{"compound": "AlTiNbO6 (aluminum titanium niobium oxide)", "space_group": "P42nm, no. 102", "method": "DFT (r2SCAN)", "mean atomic volume [Å^3/atom]": 10}
{"compound": "Li3Zn2SbO6", "space_group": "C2/m", "method": "hybrid DFT (HSE06)", "calculated lowest direct bandgap [eV]": 4.71, "calculated Eg (with SOC) [eV]": 4.55}
{"compound": "Na4CrO5 (sodium chromium oxide)", "space_group": "I4, no. 79", "method": "r2SCAN+U", "elastic shear modulus [GPa]": 33, "elastic modulus [GPa]": 82}
{"compound": "(110)-oriented ZB InP surface", "method": "DFT (r2SCAN)", "E_surf [J/m²]": 0.7, "measured": "surface energy 0.86 J/m² (single crystal, (110) face, indentation bend fracture)"}
{"compound": "K4BeAs2", "space_group": "R-3m", "method": "r2SCAN+rVV10", "elastic shear modulus [GPa]": 8, "elastic modulus [GPa]": 21}
{"compound": "Hf7ZrO16 (hafnium zirconium oxide)", "space_group": "P-1, no. 2", "method": "DFT (r2SCAN)", "elastic shear modulus [GPa]": 101.8, "elastic modulus [GPa]": 262}
{"compound": "LiCaN (lithium calcium nitride)", "space_group": "Pnma, no. 62", "method": "hybrid DFT (HSE06)", "calculated electronic band gap [eV]": 2.4}
{"compound": "Mg3Ni", "space_group": "P42/mnm", "system": "(101) surface, no spin", "method": "DFT (r2SCAN)", "E_surf [J/m²]": 1.0}
{"compound": "Ti4AlGe6Si", "space_group": "I-4m2, no. 119", "method": "DFT (r2SCAN)", "mean atomic volume [Å^3/atom]": 16}
{"compound": "Mn-Al compound Mn2Al5", "space_group": "P63/mmc, no. 194", "system": "(21-30) facet", "method": "DFT (r2SCAN)", "E_surf [J/m²]": 1.6}
{"compound": "Mg-Co-Ga compound MgCoGa", "space_group": "P4122, no. 91", "method": "DFT (r2SCAN)", "maximum atomic magnetic moment μ_max [μ_B]": 1.39, "saturation magnetisation μ_0M_s [T]": 0.33, "magnitude of the spin polarization at the Fermi level [%]": 27, "ferromagnetic stabilization energy relative to the lowest competing magnetic order [meV per magnetic atom]": 12}
{"compound": "Ba-Ag-In compound BaAg2In5", "space_group": "Immm, no. 71", "method": "DFT (r2SCAN)", "compression modulus [GPa]": 50}
{"compound": "Mn-Co-Al compound MnCoAl5", "space_group": "Cmcm, no. 63", "method": "DFT (r2SCAN)", "formation energy [eV atom⁻¹]": -0.3}
{"compound": "Ba3SiO5", "space_group": "I4/mcm", "method": "DFT (r2SCAN)", "magnetic moment per atom [μB/atom]": 0.0}
{"compound": "CoNiSi (cobalt nickel silicide)", "space_group": "Pnma, no. 62", "system": "bands: pbesol", "method": "PBEsol+Gutzwiller", "quasiparticle mass renormalisation m*/m_DFT within the Gutzwiller approximation (GA)": 1.22, "Sommerfeld coefficient γ per formula unit in the Gutzwiller approximation [mJ/(mol K²)]": 6.1, "RMS local magnetic moment along one axis on the most magnetic site (Gutzwiller approximation) [μ_B]": 1.47}
{"compound": "(100)-oriented CsLiSO3·2H2O surface", "space_group": "Cm, no. 8", "method": "r2SCAN+rVV10", "E_surf [J/m²]": 0.4}
{"compound": "LiCuO2 (lithium copper oxide)", "space_group": "C2/m, no. 12", "method": "DFT (r2SCAN)", "magnetic moment per atom [μB/atom]": 0.0}
{"compound": "Gd3YO6 (gadolinium yttrium oxide)", "space_group": "R-3, no. 148", "method": "DFT (r2SCAN)", "elastic shear modulus [GPa]": 59, "elastic modulus [GPa]": 155}
{"compound": "InSbTe3", "space_group": "R3m, no. 160", "method": "r2SCAN+rVV10", "theoretical density [g/cm³]": 6.40, "signed distance to the hull of all other phases (positive above) [meV/atom]": 15, "E_coh [eV atom⁻¹]": 2.85}
{"compound": "LaScGe2O7", "space_group": "C2, no. 5", "method": "hybrid DFT (HSE06)", "Young's modulus E from the HSE06 hybrid functional [GPa]": 130, "elastic shear modulus [GPa]": 49, "volumetric elastic modulus [GPa]": 127, "TD [K]": 442}
{"compound": "Ho-Cd compound HoCd4", "space_group": "Imma, no. 74", "system": "(121) facet", "method": "DFT (r2SCAN)", "E_surf [J/m²]": 0.8}
{"compound": "Magnéli phase V4O7", "method": "DFT (r2SCAN)", "formation energy [eV atom⁻¹]": -2.7, "measured": "formation enthalpy -631 kcal/mol, or -2.49 eV/atom (298 K)"}
{"compound": "Li-Sm-Ir compound LiSm2Ir2", "space_group": "Immm, no. 71", "method": "DFT (r2SCAN)", "remark": "4f levels left out", "calculated electronic band gap [eV]": 0.0}
{"compound": "VH2", "space_group": "I4/mmm", "method": "DFT (r2SCAN)", "theoretical density [g/cm³]": 4.44, "signed distance to the hull of all other phases (positive above) [meV/atom]": -97, "E_coh [eV atom⁻¹]": 3.39, "density of states at the Fermi level [per eV per atom]": 0.41, "measured": "VH2 (Fm-3m): density 4.55 g/cm³, cohesive energy 3.42 eV per atom"}